DFT results

[PBEsol+U+SOC] monoclinic PbMn₂Br₆ [C2/m], 2D sheet, 2-layer: largest single-site spin moment (m_max) = 4.606 Bohr magnetons, maximum on-site orbital magnetic moment (absolute value) = 0.007 Bohr magnetons
[r2SCAN+rVV10] tetragonal SrCo₂Sb₂ [I4/mmm]: E_f = -0.37 eV/atom
[MACE-MPA-0 (machine-learned potential)] Sc3Cu4Si2 [P-62m], (10-10) surface, 5.5 Å film: surface energy per unit area = 1.66 J m-2
[TM] tetragonal Au₇AgGa₂Sb₂ [I4/mmm]: DOS near EF (about ±0.4 eV) = 0.398 states/eV per atom